DFT results

According to DFT-PBEsol, monoclinic Ge2BiGaTe5 in Cm, monoclinic (constrained to the Ge2BiSbTe5 lattice) (remark: doubtful: differences from other cells or methods may come from unequal k-meshes, smearings or other settings) has a lowest zone-center optical phonon frequency (negative if imaginary) of -94.70 cm⁻¹.